Computed values

## bare, unpassivated (100) TiN, surface Ti atom (bonded to 5 N, and to O of the adsorbate; 0.1 Å below the adsorbate-free surface's top heavy atom; one of 4 alike) beside intact adsorbed Mo(CO)6, coverage 0.86 per nm²
r2SCAN ΔSCF on r2SCAN+rVV10 geometries results
remark: its lab check passed, but had no case like this; its calibration, in a metal, may not carry over
Ti 2p3/2 core-electron binding energy (CEBE) from E_F on a scale anchored to one measured line: 454.93 eV